First-principles data

| Formula | Space group | System | Method | Remark | Result |
|---|---|---|---|---|---|
| YAl2N3 | P3m1 | - | PBE | without LO-TO splitting | maximum zone-center phonon frequency (no LO-TO splitting) 759 1/cm |
| Y2GeSiO7 | Cm | +0.75% biaxial strain in the (010) plane | PBE | - | strain energy per atom 0.895 meV atom⁻¹; average in-plane stress (tensile positive) 1.544 GPa |